Simulation summary

Task: estimate the DFT (LDA) result for cubic Cs₂PdH₆ in Fm-3m (remark: without LO-TO splitting).
Answer: top optical phonon 1972 cm⁻¹

Task: estimate the r2SCAN+D3(BJ)-ATM result for tetragonal As₂CuO₄ in P4/ncc (remark: not the ground state; doubtful: it includes the strain energy of another functional's geometry).
Answer: energy of formation -1.07 eV per atom

Q: What does MACE-MPA-0 (machine-learned potential) give for triclinic AgZnVSO₃ in P1?
A: The volume is 18.2 Å³ per atom.

Task: estimate the DFT-r2SCAN result for BeCu2SnSeS3 in P1.
Answer: volume 19.1 Å³ per atom

Q: What does DFT-HSE06 give for tetragonal ordered AlP₀.₂₅As₀.₇₅ in P-4m2?
A: The calculated band gap is 2.02 eV.

Q: What does DFT-r2SCAN give for elpasolite Cs₂KAlF₆ in Fm-3m?
A: The shear modulus (Hill average) is 21.74 GPa, the Young's modulus (Hill average) is 55.86 GPa, the elastic constant C11 is 78.43 GPa, the elastic constant C12 is 25.73 GPa and the elastic constant C44 is 19.11 GPa.

Q: What does OFR2 give for tetragonal WMoSn in I4/mmm (under 3 GPa pressure)?
A: The density of states within about 0.2 eV of the Fermi level is 0.304 states/eV per atom.

Q: What does CAM-B3LYP give for monoclinic Cs₃KRb₂Au₃Br₃ in Cm?
A: The calculated smallest direct gap is 5.856 eV.

Task: estimate the WC result for RbKAg2Te2 in P-3m1.
Answer: energy of formation -0.60 eV per atom

Q: What does DFT-HSE06 give for tetragonal Nb₄Ni₄SiGe₃ in I4mm (+0.75% strain applied along the [110] axis)?
A: The calculated band gap is 0.00 eV.

Task: estimate the DFT-PBEsol result for tetragonal CsPb₂F₅ in I4/mmm (+1.6% strain along [100], no Poisson relaxation) (remark: without LO-TO splitting).
Answer: top optical phonon 324 cm⁻¹

Q: What does SCAN0 give for monoclinic Al₂TeSSe in Cc (lattice parameters set to Ga₂TeSSe values)?
A: The calculated smallest direct gap is 4.232 eV.

Task: estimate the r2SCAN+D3(BJ) result for cubic GaNbO₄ in F-43m (remark: doubtful).
Answer: hole mass (harmonic mean over directions) 3.848 m_e

Task: estimate the DFT-PBEsol result for ZrRu2Sb in P4/mmm.
Answer: calculated band gap 0.00 eV

Q: What does BEEF-vdW give for FeCoNi4 in Pmm2?
A: The volume is 11.2 Å³ per atom.

Q: What does DFT (LDA) give for rhombohedral Sc₂SbSe in R-3m (remark: without LO-TO splitting)?
A: The top optical phonon is 253 cm⁻¹.

Task: estimate the PBEsol+SOC result for FeTaF6 in Fm-3m (-2% uniaxial strain along [001]).
Answer: net moment 0.38 μB per atom

Q: What does DFT-PBEsol give for Pt2NiCuAl2 in R3m (+4.5% shear strain between [1-100] and [11-20])?
A: The lowest optical phonon at the zone centre (negative if imaginary) is 55.87 cm⁻¹.

Q: What does DFT-PBEsol give for orthorhombic In₄S₄TeSe in Imm2 ([010]–[001] shear strain: +1.5%)?
A: The static permittivity is 8.6.

Q: What does DFT-r2SCAN give for orthorhombic TiRh in Cmcm?
A: The energy of formation is -0.81 eV per atom.
In experiments on TiRh (phase not stated), the formation enthalpy is -143 kJ/mol, or -0.741 eV/atom (calorimetry at 1400 K, high-temperature mixing calorimetry).

Q: What does DFT-r2SCAN give for tetragonal Mg₄SSe₂Te in P-4m2 (-1.6% strain applied along the [110] axis)?
A: The energy relative to the unstrained cell is 0.626 meV/atom and the uniaxial stress, positive in tension is -0.451 GPa.

Q: What does DFT-PBEsol give for tetragonal Y₂AsN in P4/mmm (under 5 GPa pressure)?
A: The lowest optical phonon at the zone centre (negative if imaginary) is -155.5 cm⁻¹.

Task: estimate the DFT-PBEsol result for GaBP2 in P-4m2 (-1.2% biaxial strain in the (110) plane).
Answer: strain normal to the (110) plane 0.933 %

Task: estimate the DFT-r2SCAN result for PtCoO₂ delafossite.
Answer: bulk modulus 265 GPa